DFT results

elementary step SiH2I2* → SiH2I* + I* on the I-precovered (6.1 per nm²) Si-terminated NiSi2(111) surface, periodic surface cell of 1.15 square nanometres; rev-vdW-DF2 (remark: this method missed its lab check on clean surfaces' barriers; it binds differently on the clean surface); transition-state energy relative to that on the clean surface, both referenced to the gas phase: 0.52 eV
reaction RhCp(CO)2* → RhCp(CO)* + CO* on Rh(111) precovered with 5.7 CO per nm², periodic surface cell of 1.57 square nanometres; RPBE//rev-vdW-DF2 (remark: the clean surface's value is doubtful); transition-state energy relative to that on the clean surface, both referenced to the gas phase: 0.28 eV
elementary step Al(CH3)2Cl* ⟶ Al(CH3)Cl* + CH3* on Al3Ta(110) (Al termination) precovered with 8.6 CH3/nm², periodic surface cell of 1.4 square nanometres; RPBE//rev-vdW-DF2 (remark: the layer has a lower arrangement that the search missed; the layer rearranges into a higher form than its reference, and a lower one may exist; the clean surface was searched harder than the layer; it binds differently on the clean surface; the clean surface's value is doubtful); transition-state energy relative to that on the clean surface, both referenced to the gas phase: 4.81 eV
dissociation of adsorbed CH3CH(CH3)OH into adsorbed CH3CH(CH3)O and H on CO-precovered Mo(110) (10.7 CO per nm²), periodic surface cell of 1.12 square nanometres; RPBE//rev-vdW-DF2 (remark: it binds differently on the clean surface); transition-state energy relative to that on the clean surface, both referenced to the gas phase: 2.45 eV
CH3OH(ads) → CH2OH(ads) + H(ads) on Ru(10-15) with 0.6 nm⁻² of preadsorbed para-cymene, 1.69 nm² cell, cymene: p-cymene; r²SCAN+rVV10//rev-vdW-DF2 (remark: the same calculation in rev-vdW-DF2 missed its lab check on clean surfaces' barriers; the search may have missed a lower arrangement of the layer; the clean surface's cell may differ in width); transition-state energy relative to that on the clean surface, both referenced to the gas phase: 0.05 eV
W(CH3)6(ads) → W(CH2)(CH3)5(ads) + H(ads) on WSi2(112) (tetragonal, Si termination, Cl precoverage 6.4 nm⁻²), periodic surface cell of 1.24 square nanometres; RPBE//rev-vdW-DF2 (remark: the layer has a lower arrangement that the search missed; the surface itself rearranges; the layer rearranges into a higher form than its reference, and a lower one may exist; may include a further rebuilding of the surface; only an estimate, as no saddle converged; the clean surface's value is doubtful); transition-state energy relative to that on the clean surface, both referenced to the gas phase: 1.05 eV
the reaction Ti(N(CH3)2)3(Cp)* + H* → Ti(N(CH3)2)3* + CpH* on Si-terminated C54-TiSi2(111) precovered with 13.2 H per nm², 1.82 nm² cell; rev-vdW-DF2 (remark: this method missed its lab check on clean surfaces' barriers; the layer has a lower arrangement that the search missed; the surface itself rearranges; the layer rearranges into a lower form than its reference; the search may have missed a lower arrangement of the layer; may include a further rebuilding of the surface; the clean surface's value is doubtful; the barrier may be too low, as DFT didn't follow the whole path; only an estimate, as no saddle converged; it binds differently on the clean surface; the clean surface's cell may differ in width); transition-state energy relative to that on the clean surface, both referenced to the gas phase: -0.05 eV
Si3H8(ads) → SiH3SiH2SiH2(ads) + H(ads) on MoSi2(112) (tetragonal, Si termination, Br precoverage 6.5 nm⁻²), periodic surface cell of 1.24 square nanometres; rev-vdW-DF2 (remark: this method missed its lab check on clean surfaces' barriers; the layer has a lower arrangement that the search missed; the surface itself rearranges; the layer rearranges into a higher form than its reference, and a lower one may exist; it binds differently on the clean surface); transition-state energy relative to that on the clean surface, both referenced to the gas phase: 0.92 eV